At the r2SCAN level, Ba6GaMg (space group I4/mmm, No. 139) shows a mean Bader charge on barium atoms of 0.50 e, a mean Bader charge on magnesium atoms of -1.08 e and a mean Bader charge on gallium atoms of -1.79 e.
According to r2SCAN, Mg3PN (space group Pnma) has a mean Bader charge on magnesium atoms of 1.67 e, a mean Bader charge on phosphorus atoms of -2.48 e and a mean Bader charge on nitrogen atoms of -2.52 e.
At the r2SCAN level, Co3Cu3Se8 (space group R-3m, No. 166) shows a mean Bader charge on copper atoms of 0.48 e, a mean Bader charge on cobalt atoms of 0.60 e and a mean Bader charge on selenium atoms of -0.40 e.
At the r2SCAN+rVV10 level, Cs5PtSb2 (space group R-3m, No. 166) shows a mean Bader charge on cesium atoms of 0.66 e, a mean Bader charge on platinum atoms of -1.05 e and a mean Bader charge on antimony atoms of -1.13 e.
According to r2SCAN+rVV10, FeTe (space group Cmme, No. 67) has a mean Bader charge on iron atoms of 0.54 e and a mean Bader charge on tellurium atoms of -0.54 e.
At the r2SCAN level, BiIn2La8 (space group C2/m, No. 12) shows a mean Bader charge on lanthanum atoms of 0.60 e, a mean Bader charge on indium atoms of -1.57 e and a mean Bader charge on bismuth atoms of -1.62 e.
At the r2SCAN+rVV10 level, BiGaSe (space group P3m1, No. 156) shows a mean Bader charge on bismuth atoms of 0.04 e, a mean Bader charge on gallium atoms of 0.73 e and a mean Bader charge on selenium atoms of -0.77 e.
According to r2SCAN, V4Mo4Cr (space group I4/mmm) has a mean Bader charge on vanadium atoms of 0.55 e, a mean Bader charge on molybdenum atoms of -0.48 e and a mean Bader charge on chromium atoms of -0.25 e.
According to r2SCAN, BaIr2Al3 (space group Cmcm) has a mean Bader charge on barium atoms of 1.15 e, a mean Bader charge on iridium atoms of -3.06 e and a mean Bader charge on aluminum atoms of 1.65 e.
According to r2SCAN, Co2MgTa2 (space group P4/mbm, No. 127) has a mean Bader charge on magnesium atoms of 1.54 e, a mean Bader charge on tantalum atoms of 0.66 e and a mean Bader charge on cobalt atoms of -1.43 e.
At the r2SCAN level, Co3Fe4 (space group R-3m, No. 166) shows a mean Bader charge on iron atoms of 0.17 e and a mean Bader charge on cobalt atoms of -0.23 e.
At the r2SCAN level, FeH4Rb (space group C2/m, No. 12) shows a mean Bader charge on rubidium atoms of 0.81 e, a mean Bader charge on iron atoms of 0.62 e and a mean Bader charge on hydrogen atoms of -0.36 e.
According to r2SCAN, MgPt2Zn (space group I4/mmm, No. 139) has a mean Bader charge on magnesium atoms of 1.63 e, a mean Bader charge on platinum atoms of -1.09 e and a mean Bader charge on zinc atoms of 0.54 e.
At the r2SCAN+rVV10 level, BaAg2SiTeSe3 (space group Cm) shows a mean Bader charge on silver atoms of 0.27 e, a mean Bader charge on barium atoms of 1.48 e, a mean Bader charge on silicon atoms of 1.96 e, a mean Bader charge on tellurium atoms of -0.70 e and a mean Bader charge on selenium atoms of -1.09 e.
According to r2SCAN, GaN4Zr6 (space group Cmcm, No. 63) has a mean Bader charge on gallium atoms of -1.78 e, a mean Bader charge on zirconium atoms of 1.60 e and a mean Bader charge on nitrogen atoms of -1.96 e.
According to r2SCAN, Ag14SbZn (space group Amm2, No. 38) has a mean Bader charge on silver atoms of -0.02 e, a mean Bader charge on zinc atoms of 0.28 e and a mean Bader charge on antimony atoms of 0.02 e.